Simulation summary

compound  space group  system  theory  remark  result
β-Si₃N₄(0001) (NH₂: 6.0 nm⁻², NH: 6.0 nm⁻²)  -  etch step (*N)2(*NH)Sn(NH2) + HF(g) → (*N)2(*NH)SnF + NH3(g) (HF replacing NH2; Sn in place of the reacting Si atom), 1.50 nm² supercell  r²SCAN+rVV10  not checked against measurements  adsorption energy E_ads before reaction (negative = exothermic) -0.90 eV; reaction energy from separated reactants to separated products -0.67 eV; final-state energy relative to the separated reactants (products still adsorbed) -0.93 eV; desorption energy of the gas-phase product 0.26 eV
vapor-phase conversion of Ta(CH₃O)₅ and NH₂ into Ta(CH₃O)₄(HCHO) and NH₃ by an abstraction mechanism  -  -  transition-state theory with Eckart tunneling on PBE0-D3(BJ)//ωB97X-D3(BJ)  not checked against measurements; overstated, as the saddle lies below the reactants  log₁₀ of the second-order rate constant (cm³ molecule⁻¹ s⁻¹) in the infinite-pressure limit at 100 °C -9.6; log₁₀ of the second-order rate constant (cm³ molecule⁻¹ s⁻¹) in the infinite-pressure limit at 200 °C -10.3; log₁₀ of the second-order rate constant (cm³ molecule⁻¹ s⁻¹) in the infinite-pressure limit at 300 °C -10.9; log₁₀ of the second-order rate constant (cm³ molecule⁻¹ s⁻¹) in the infinite-pressure limit at 400 °C -11.3
gas-phase ligand exchange via proton transfer Ga(CH₃)₃ + HN(CH₃)₂ → Ga(N(CH₃)₂)(CH₃)₂ + CH₄  -  -  ωB97X-D3(BJ)  -  length of the newly formed Ga–N bond in the first product 1.83 Å; Mayer bond order (MBO) of the newly formed Ga–N bond in the first product 1.11; Hirshfeld charge of Ga in the first product 0.51 e; new H–C bond length in the second product 1.10 Å; Mayer bond order between the newly bonded H and C atoms in the second product 1.00
hydroxylated m-ZrO₂(1̄11) at a bridging OH coverage of 4.5 nm⁻²  -  surface Zr atom (bonded to 7 O, and to F of the adsorbate; 1.7 Å below the adsorbate-free surface's top heavy atom) beside intact adsorbed BF3, θ = 0.75 nm⁻²  r²SCAN on r²SCAN+rVV10 geometries  a bond of the surface opens  ground-state Bader charge of Zr 2.67 e; Bader atomic charge q(Zr) in the core-hole final state, hole charge counted 2.72 e
hydrogen-terminated GaN(0001̄) surface  -  neutral Ge atom on Ga's site, θ(H) = 3/4, in-plane cell area 1.05 nm²  RPBE//r²SCAN+rVV10  r2SCAN+rVV10 missed its lab check; the polar slab has an unscreened field  segregation energy to the 4th atomic layer from the 6th (negative = energetically favored) -0.04 eV
surface reaction CC(O)CC(O)O_ads → OC(O)CCO_ads + C_ads over Ir(100)  -  -  r²SCAN+rVV10//rev-vdW-DF2  the same calculation in rev-vdW-DF2 missed its lab check  activation energy from the adsorbed reactant 0.96 eV
indium zinc oxide (amorphous, 1 In per 3 Zn)  -  O atom (bonded to 4 Zn; 3.01 Å from the defect) at interstitial H (charge -1; as H on metal; nearest metals Zn at 1.6 Å, Zn at 1.9 Å, In at 2.2 Å, Zn at 3.0 Å and Zn at 3.1 Å)  HSE06 on r²SCAN geometries  such values missed their lab check; a learned potential made the glass; usually not the lowest form at this charge  ¹⁷O C_Q -1.92 MHz
(2×1) Ge(100) with one hydrogen atom chemisorbed on each atom of the surface dimers  -  etch step (*Ge)2(*GeH)Ge(OH) + H2O(g) → (*Ge)(*GeH)Ge(OH)2 + *GeH (H2O breaking the Ge-Ge back bond), 1.28 nm² supercell  transition-state theory on r²SCAN+rVV10  this method missed its lab check on barriers  log₁₀ of the barrier-crossing rate (s⁻¹ per free site) from the gas phase at 25 °C and 1 Torr -16.7; log₁₀ of the barrier-crossing rate (s⁻¹ per free site) from the gas phase at 250 °C and 1 Torr -8.9; log₁₀ of the barrier-crossing rate (s⁻¹ per free site) from the gas phase at 600 °C and 1 Torr -4.6; log10 of the forward rate constant (s⁻¹) at 25 °C, starting from the adsorbed reactant -14.6; log10 of the forward rate constant (s⁻¹) at 250 °C, starting from the adsorbed reactant -3.7; log10 of the forward rate constant (s⁻¹) at 600 °C, starting from the adsorbed reactant 2.2
Al₂Pt  #225  fluorite structure, (110)[11̄0] shear, other stress components relaxed  r²SCAN  past the first instability in r2SCAN  ε⊥ (normal to the slip plane) at shear strain γ = 35% 3.3 %; ε⊥ (normal to the slip plane) at shear strain γ = 38.5% 3.9 %; ε⊥ (normal to the slip plane) at shear strain γ = 42% 4.9 %; ε⊥ (normal to the slip plane) at shear strain γ = 42.9% 5.4 %
hydroxylated m-HfO₂(001) with 7.6 bridging OH per nm²  -  reaction O-Zr(NMe2)3* + H2O → O-Zr(NMe2)2(OH)* + HNMe2 (co-reactant's ligand exchange; following O-H* + Zr(NMe2)4 → O-Zr(NMe2)3* + HNMe2; the grafted Zr is bonded to two O and one OH of the surface), 1.06 nm² surface cell  transition-state theory on HSE06-D3(BJ)//r²SCAN+rVV10  r2SCAN+rVV10 missed its lab check on barriers; a higher saddle may lie on the way; a lower path may exist; the barrier may be largely the molecule's release from another site  log_10 k(400 °C) for barrier crossing by the adsorbed reactant (k in s⁻¹) 8.7
(110) face of bare copper  -  ordered monolayer of the thiol C18H38S (R-SH → RS* + ½ H2, R = octadecyl), areal density 5.58 nm⁻², 1-molecule supercell  rev-vdW-DF2  not checked against measurements  work function of the bare surface 4.72 eV
AlAs  -  Be_Al–O_As complex, charge 0, atom: Be with 3 As at 2.21 Å, part of the defect  PBEsol ΔSCF on r²SCAN geometries  such values missed their lab check, which had only other elements; one k-point can split like atoms by about 0.3 eV  Be 1s core-level shift with respect to Be_Al in the -1 charge state 0.74 eV
a-In–Ga–Zn–O with cation ratio In:Ga:Zn = 3:2:1  -  In atom (bonded to 6 O; 3.64 Å from the defect) at an O vacancy (charge 0; the missing O was bonded to 3 In and 1 Ga; nearest metals Ga at 1.6 Å, In at 2.0 Å, In at 2.6 Å, In at 2.6 Å and In at 3.6 Å)  r²SCAN  not checked against measurements; a learned potential made the glass; with the core hole its sign may differ  initial-state In 1s core-level binding energy shift relative to the In average in the defect-free film 0.07 eV; In 1s binding energy shift in the initial-state approximation, relative to the same atom without the defect 0.01 eV
Si–O bond cleavage in SiF₃-OSiH₃ (a cluster model of SiO₂) by HF₂⁻ in aqueous solution  -  explicit solvation by 6 further H2O, 1 mol dm⁻³ etchant, by an associative mechanism  LC-ωPBE-D3(BJ)/SMD//B3LYP-D4  this method missed its lab check  ΔG(TS4) vs. separated reactants (Si–O cleavage, 25 °C) -11.3 kJ mol⁻¹; G(product complex) − G(separated reactants) at 25 °C -17.5 kJ mol⁻¹
BeO  P63mc  wurtzite structure, in tension along [10-10], other stresses relaxed  r²SCAN  -  interatomic distance of the most elongated Be-O neighbor pair at 12.5% strain in tension 1.842 Å; interatomic distance of the most elongated Be-O neighbor pair at 13.2% strain in tension 1.863 Å; interatomic distance of the most elongated Be-O neighbor pair at 14.1% strain in tension 1.899 Å; interatomic distance of the most elongated Be-O neighbor pair at 14.6% strain in tension 1.919 Å; interatomic distance of the most elongated Be-O neighbor pair at 14.8% strain in tension 1.936 Å; interatomic distance of the most elongated Be-O neighbor pair at 15% strain in tension 1.947 Å
AlN  -  Mg_Al–Zn_Al complex, charge 0, spin 1, about Cs symmetry, nucleus: Al with 4 N at 1.88 to 1.93 Å, 4.94 Å from the atom with the most spin  HSE06  -  ²⁷Al CQ 6.35 MHz; EFG asymmetry parameter η 0.03; spin density integrated over the atom's Voronoi cell 0.000 electrons; local s-channel spin population (PAW-sphere projection) -0.002 electrons; local p-channel spin population (PAW-sphere projection) -0.003 electrons; d-orbital spin population in the atom's PAW sphere 0.004 electrons
p(2×1)-O/Mo(110) (0.5 ML, threefold hollow)  -  C atom (in C4H9O; bonded to O and 3 C) of reacted Hf(OtBu)4 (split into C12H27HfO3 (on O) and C4H9O (on Mo)), θ = 0.55 nm⁻²  RPBE ΔSCF on r²SCAN+rVV10 geometries  not checked against measurements; other products may be lower  core-level C 1s binding-energy shift (relative to C bonded to O and 3 C in gaseous Hf(OtBu)4, after adding the adsorbate-free surface's work function) -0.73 eV
single V atom on S-deficient freestanding monolayer 1T-TiS₂, one S atom removed from the top surface  -  -  RPBE on r²SCAN+rVV10 geometries  the same calculation in r2SCAN+rVV10 missed its lab check; a lower state that displaces an atom of the sheet isn't counted  depth of the deepest binding site below the free-atom energy (positive if bound) 3.89 eV; energy relative to an adatom on the pristine sheet at its deepest site 0.53 eV
clean Si₀.₅Ge₀.₅(100)-p(2×2) with buckled dimers  -  etch step CHF3(g) → CHF2 (on 1 Ge) + F (on 1 Si) (CHF3 breaking its C-F bond), 1.22 nm² supercell  HSE06-D3(BJ)//r²SCAN+rVV10  not checked against measurements; one random arrangement of the alloy  E(TS) − E(adsorbed reactants) 0.80 eV; ΔE‡ measured from the separated reactants 0.58 eV; backward barrier 2.60 eV; ΔE‡_overall (maximum of Ej − Ei with state j after state i) 0.80 eV
Mg in place of one N atom in the top plane of the N-terminated ε-TaN(10-11) surface  -  Mg relaxes off the site  BEEF-vdW on rescaled rev-vdW-DF2 geometries  the same calculation in rev-vdW-DF2 missed its lab check on pure metals; reference state: metastable, as a structure with a displaced host atom lies over 1 eV lower  segregation energy relative to the equivalent site 4.8 Å below the surface (negative if this site is favored) -7.89 eV
aqueous-phase rupture of the Sn–O linkage by HCl in a tin-oxo photoresist modeled as the cluster Sn(CH₃)(OH)₂-OSn(OH)₂CH₃  -  route starting with metal binding of the new group, in 1 M pre-associated etchant with 3 extra explicit solvent waters  PBE0-D3(BJ)/SMD//B3LYP-D4  this method missed its lab check; the vibrations don't confirm a saddle; the metal has fewer neighbors than in many solids, so may react far more easily than its film; the metal may hold too few waters; ωB97M-V's barriers on metals are below measured ones; forms with a further bridge, which can be much lower, were left out  effective activation Gibbs energy at 25 °C (maximum rise above the lowest preceding minimum, reactants included) 20.0 kJ mol⁻¹; common logarithm of the transition-state theory (TST) rate per bond per second with 1 molar pre-associated etchant at 25 °C 9.3
heavily bismuth-doped ZnO (P63mc, 2.78% of the zinc replaced, 1.2×10²¹ dopant atoms/cm³)  -  neutral dopants in a periodic supercell, undoped r2SCAN lattice parameters, without SOC  LAK on r²SCAN geometries  not checked against measurements  εF − εc for rigid undoped-host bands at matched electron concentration 1.181 eV; N(EF) of the undoped host with rigid bands filled to the same electron concentration 2e+21 per eV per cm³
Sb_W in a-W₂N  -  mean across local environments, one per site  RPBE on r²SCAN geometries  not checked against measurements; a learned potential made the glass; only 2 sites gave a value; sites were chosen for an easy hop of the host's atom  solute–vacancy binding energy for an adjacent W vacancy (positive = attraction) 0.55 eV
diffusion of the Ti self-interstitial along the Σ5 (310)[001] symmetric tilt grain boundary in rock-salt TiN  -  -  r²SCAN  not checked against measurements  defect formation energy at the boundary minus that of the same defect in bulk TiN -7.73 eV